Simulation summary

A two-dimensional structure of bismuth telluride (+1% biaxial strain in its plane) was studied in PBE+D3(BJ), where its ionization energy equals 5.46 eV.